Simulation summary

Hf6RuIn2 [P-62m] | DFT (r2SCAN) | cell length a 8.133 Å | c lattice constant 3.333 Å
monoclinic Ta2NiSi2 (tantalum nickel silicide) [C2/m], (100) surface plane, 8.3 Å thick | DFT (r2SCAN) | calculated Eg 0.00 eV
triclinic PdNF [P-1], neutral V_F center, simulation box of 36 atoms | hybrid DFT (HSE06) | DOS near EF (about ±0.4 eV) 0.153 states/eV per atom
Zr2Ti2Fe2As3 [Amm2] | DFT (r2SCAN) | Zr–neighbour distance averaged over the 11 closest atoms 2.886 Å